formula & case & method & remark & result \\
\hline
amorphous phase of Ga$_{2}$O$_{3}$ & reaction Ga-O + H2O → Ga-OH + H-O of one molecule with one Ga-O bond, at one 1.79 Å bond picked for a low product, with the attacked Ga bonded to 4 O, and the leaving O to 2 Ga at an angle of 103° to the bond, with the molecule beside it, before it reacts & r2SCAN+rVV10 & a learned potential made the glass; other bonds change too & QTAIM charge of the attacked Ga center 1.91 e; QTAIM charge of the leaving O atom -1.25 e; QTAIM charge of the molecule's O atom -1.31 e; Bader charge on the transferred H atom 0.65 e \\
amorphous phase of InGaZnO$_{4}$ & reaction Ga-O + H2 → Ga-H + H-O of one molecule with one Ga-O bond, at one 2.13 Å bond picked for a low transition state, with the attacked Ga bonded to 5 O, and the leaving O to 2 Zn, 1 In and 1 Ga at angles of 93°, 121° and 129° to the bond, in the product & r2SCAN+rVV10 & a learned potential made the glass; reducing the cations instead may be far more favourable & QTAIM charge of the attacked Ga center 1.74 e; QTAIM charge of the leaving O atom -1.26 e; Bader charge on the attacking H atom of the molecule -0.36 e; Bader charge on the transferred H atom 0.57 e \\